First-principles data

## HfTa2O6(100) surface (No. 139), 3.5-Å-thick slab
DFT-PBEsol results
mean nearest-neighbour distance: 1.975 Å
film thickness measured between the outermost atomic centers: 2.169 Å
shortest interatomic distance d_min: 1.970 Å

## NaBiO2(001) surface (No. 11), 12.9-Å-thick slab
DFT-PBE results
remark: doubtful: the cells may differ in a second way, such as a distortion that only some of them made, so their differences needn't come from the stated change
mean nearest-neighbour distance: 2.241 Å
film thickness measured between the outermost atomic centers: 8.015 Å
shortest interatomic distance d_min: 2.112 Å

## CoNiSe4(110) surface (No. 10), 5.8-Å-thick slab
DFT-PBEsol results
mean nearest-neighbour distance: 2.333 Å
film thickness measured between the outermost atomic centers: 4.051 Å
shortest interatomic distance d_min: 2.291 Å

## TiAu4(110) surface (No. 87), 9.1-Å-thick slab
DFT (r2SCAN) results
mean nearest-neighbour distance: 2.775 Å
film thickness measured between the outermost atomic centers: 8.127 Å
shortest interatomic distance d_min: 2.718 Å

## TaTiRu2, thin (110)-oriented layer, thickness ~9 Å, Co replacing the outermost Ru atoms
DFT-PBE results
mean nearest-neighbour distance: 2.564 Å
thickness d from the bottommost to the topmost atom: 6.596 Å
separation between a replacement atom and the closest atom in the rest of the thin film: 2.450 Å

## ferrite (Fe), (001) surface, 4.2-Å-thick slab
DFT-PBE results
mean nearest-neighbour distance: 2.442 Å
film thickness measured between the outermost atomic centers: 2.795 Å
shortest interatomic distance d_min: 2.442 Å

## TaSi2C2Sn(11-20) surface (No. 156), 4.7-Å-thick slab
DFT-PBE results
mean nearest-neighbour distance: 2.003 Å
film thickness measured between the outermost atomic centers: 3.696 Å
shortest interatomic distance d_min: 1.792 Å

## InSb, thin (10-10)-oriented layer, thickness ~12 Å, P replacing the outermost Sb atoms
DFT-PBEsol results
mean nearest-neighbour distance: 2.670 Å
thickness d from the bottommost to the topmost atom: 8.988 Å
separation between a replacement atom and the closest atom in the rest of the thin film: 2.465 Å

## Zr3WRu2Si3(010) surface (No. 38), 17.8-Å-thick slab
DFT-PBE results
mean nearest-neighbour distance: 2.579 Å
film thickness measured between the outermost atomic centers: 16.43 Å
shortest interatomic distance d_min: 2.405 Å

## AuGa, (001) film, about 9 Å thick, with La for the outermost Ga
DFT-PBEsol results
mean nearest-neighbour distance: 2.655 Å
thickness d from the bottommost to the topmost atom: 8.790 Å
separation between a replacement atom and the closest atom in the rest of the thin film: 3.056 Å

## Na3LiI4(10-10) surface (No. 166), 6.5-Å-thick slab
DFT-PBE results
mean nearest-neighbour distance: 2.905 Å
film thickness measured between the outermost atomic centers: 6.065 Å
shortest interatomic distance d_min: 2.568 Å

## HfPtSi(010) surface (No. 62), 7.7-Å-thick slab
DFT-PBEsol results
mean nearest-neighbour distance: 2.514 Å
film thickness measured between the outermost atomic centers: 6.231 Å
shortest interatomic distance d_min: 2.359 Å

## SrCu2O3(100) surface (No. 59), 8.0-Å-thick slab
DFT-PBE results
mean nearest-neighbour distance: 1.990 Å
film thickness measured between the outermost atomic centers: 6.226 Å
shortest interatomic distance d_min: 1.869 Å

## CoWP(001) surface (No. 62), 6.7-Å-thick slab
DFT-PBEsol results
mean nearest-neighbour distance: 2.235 Å
film thickness measured between the outermost atomic centers: 5.444 Å
shortest interatomic distance d_min: 2.139 Å

## TiTaCo2Si2(100) surface (No. 31), 5.5-Å-thick slab
DFT-PBEsol results
mean nearest-neighbour distance: 2.354 Å
film thickness measured between the outermost atomic centers: 3.968 Å
shortest interatomic distance d_min: 2.258 Å

## AgAl3(001) surface (No. 12), 14.4-Å-thick slab
DFT-PBEsol results
mean nearest-neighbour distance: 2.742 Å
film thickness measured between the outermost atomic centers: 13.19 Å
shortest interatomic distance d_min: 2.663 Å

## LuNi2Ge2 (I4/mmm), (100) surface, 6.0 Å film
DFT-PBE results
mean nearest-neighbour distance: 2.436 Å
film thickness measured between the outermost atomic centers: 4.497 Å
shortest interatomic distance d_min: 2.258 Å

## Ta2AsP(11-20) surface (No. 187), 5.0-Å-thick slab
DFT-PBEsol results
mean nearest-neighbour distance: 2.526 Å
film thickness measured between the outermost atomic centers: 4.058 Å
shortest interatomic distance d_min: 2.488 Å

## In2TeSe (No. 160), two-dimensional structure, 3-layer slab
PBE+D3(BJ) results
mean nearest-neighbour distance: 2.747 Å
thickness d from the bottommost to the topmost atom: 22.45 Å
average layer-to-layer distance: 8.491 Å

## WC-type VN (P-6m2), (11-20) surface, 4.1 Å film
DFT-PBE results
mean nearest-neighbour distance: 1.954 Å
film thickness measured between the outermost atomic centers: 2.588 Å
shortest interatomic distance d_min: 1.907 Å

## WMoGeSi3 (Amm2), (010) surface, 9.1 Å film
DFT-PBEsol results
mean nearest-neighbour distance: 2.532 Å
film thickness measured between the outermost atomic centers: 7.260 Å
shortest interatomic distance d_min: 2.494 Å

## WMoGe2Si2(010) surface (No. 65), 8.1-Å-thick slab
DFT-PBE results
mean nearest-neighbour distance: 2.560 Å
film thickness measured between the outermost atomic centers: 7.244 Å
shortest interatomic distance d_min: 2.423 Å

## Ti, thin (11-20)-oriented layer, thickness ~7 Å, Ta replacing the outermost Ti atoms
DFT-PBEsol results
mean nearest-neighbour distance: 2.755 Å
thickness d from the bottommost to the topmost atom: 5.500 Å
separation between a replacement atom and the closest atom in the rest of the thin film: 2.750 Å

## ZrRuN2(11-20) surface (No. 166), 5.0-Å-thick slab
DFT-PBE results
mean nearest-neighbour distance: 2.139 Å
film thickness measured between the outermost atomic centers: 3.205 Å
shortest interatomic distance d_min: 2.110 Å

## HfSnSe4 (C2/m), sheet, 1 layer
PBE+D3(BJ) results
mean nearest-neighbour distance: 2.691 Å
thickness d from the bottommost to the topmost atom: 3.209 Å
cell parameter a: 3.713 Å
lattice parameter b: 6.692 Å

## InP, thin (110)-oriented layer, thickness ~8 Å, N replacing the outermost P atoms
DFT-PBEsol results
mean nearest-neighbour distance: 2.258 Å
thickness d from the bottommost to the topmost atom: 5.332 Å
separation between a replacement atom and the closest atom in the rest of the thin film: 2.129 Å

## wurtzite ZnS(10-10) surface (No. 186), 9.8-Å-thick slab
DFT-PBEsol results
mean nearest-neighbour distance: 2.264 Å
film thickness measured between the outermost atomic centers: 8.004 Å
shortest interatomic distance d_min: 2.198 Å

## MoB4 (Immm), (110) surface, 7.6 Å film
DFT-PBEsol results
mean nearest-neighbour distance: 1.823 Å
film thickness measured between the outermost atomic centers: 5.621 Å
shortest interatomic distance d_min: 1.677 Å

## MoGeSi(110) surface (No. 107), 9.2-Å-thick slab
DFT-PBEsol results
mean nearest-neighbour distance: 2.555 Å
film thickness measured between the outermost atomic centers: 7.082 Å
shortest interatomic distance d_min: 2.504 Å

## rutile-type IrO2(100) surface, 6.7-Å-thick slab
DFT-PBEsol results
mean nearest-neighbour distance: 1.947 Å
film thickness measured between the outermost atomic centers: 6.489 Å
shortest interatomic distance d_min: 1.943 Å

## TiReSi, thin (10-10)-oriented layer, thickness ≈ 8 Å, indices referred to the ordered cell, W substituted for the outermost Re
DFT-PBEsol results
mean nearest-neighbour distance: 2.487 Å
thickness d from the bottommost to the topmost atom: 6.214 Å
separation between a replacement atom and the closest atom in the rest of the thin film: 2.457 Å

## ZrSSe (No. 156), two-dimensional structure, 2-layer slab
rev-vdW-DF2 results
mean nearest-neighbour distance: 2.609 Å
thickness d from the bottommost to the topmost atom: 9.053 Å
average layer-to-layer distance: 6.018 Å